Simulation summary

Q: What does RPBE//rev-vdW-DF2 give for the reaction Si₂H₆* → SiH₃SiH₂* + H* on Ni-terminated δ-Ni₂Si(100) (axes b < a < c) precovered with 5.7 CO per nm² (slab area 1.05 × 10⁻¹⁴ cm² per cell) (remark: the layer rearranges into a higher form than its reference, and a lower one may exist)?
A: The reverse activation barrier from the separately adsorbed products is 0.49 eV.

Q: What does RPBE//rev-vdW-DF2 give for the reaction H2* → 2 H* on Si-terminated IrSi(011) (axes b < a < c) precovered with 8.9 Cl per nm² (slab area 1.57 × 10⁻¹⁴ cm² per cell)?
A: The reverse activation barrier from the separately adsorbed products is 1.00 eV and the apparent activation barrier, referenced to the gas-phase reactant is 0.29 eV.

Q: What does r2SCAN+rVV10//rev-vdW-DF2 give for the dissociation of adsorbed CoCl₂ into adsorbed CoCl and Cl on CH₃-precovered Co/Si-terminated CoSi(100) (6.8 CH₃/nm²) (slab area 1.17 × 10⁻¹⁴ cm² per cell) (remark: the same calculation in rev-vdW-DF2 missed its lab check on clean surfaces' barriers; the energy of spin polarization is rev-vdW-DF2's; the layer rearranges into a higher form than its reference, and a lower one may exist; the barrier may be too high, as the path starts above the reactants' lowest state; the slab's lower magnetic state isn't used)?
A: The reverse activation barrier from the separately adsorbed products is 1.17 eV.

Task: estimate the optB88-vdW//rev-vdW-DF2 result for HF(ads) → F(ads) + H(ads) on Ru(0001) with 11.8 F atoms per nm² preadsorbed (slab area 1.02 × 10⁻¹⁴ cm² per cell) (remark: the same calculation in rev-vdW-DF2 missed its lab check on clean surfaces' barriers).
Answer: reverse activation barrier from the separately adsorbed products 0.57 eV and apparent activation barrier, referenced to the gas-phase reactant 1.09 eV